{"compound": "SnO2 with an amorphous structure", "system": "reaction Sn-O + HF → Sn-F + H-O of one molecule with one Sn-O bond, at one 1.93 Å bond picked for a low transition state, with the attacked Sn bonded to 5 O, and the leaving O to 2 Sn at an angle of 141° to the bond, in the product", "method": "r2SCAN+rVV10", "remark": "a learned potential made the glass; other bonds change too; the molecule falls apart with no barrier; the attacked bond doesn't fully break", "Sn···O separation of the attacked centre and the leaving atom [Å]": 2.08, "distance of the molecule's fluorine atom from the attacked tin atom [Å]": 2.02, "distance between the F of the molecule and the transferred H [Å]": 2.98, "O···H distance (leaving atom to transferred atom) [Å]": 1.02}